Computed values

r2SCAN predicts that rhombohedral AlNdO3 (R-3c, no. 167) has a density of 6.87 g cm⁻³ and an E_hull (compound itself excluded from the hull) of -74 meV per atom. In experiments on it, the density is 6.89 g/cm³ (perovskite, from unit-cell volume).